First-principles data

SOGGA11 gives ordered InP0.2As0.8 (I-4m2) a ΔEf of -0.17 eV/atom. r²SCAN predicts that ScY2P (R-3m) has a ΔEf of -0.74 eV/atom. RPA@r2SCAN predicts that WNbC2 (R3m) has a ΔEf of -0.25 eV/atom. r2SCAN+D3(BJ) predicts that Al2SnSe (I-42d) has a ΔEf of -0.27 eV/atom.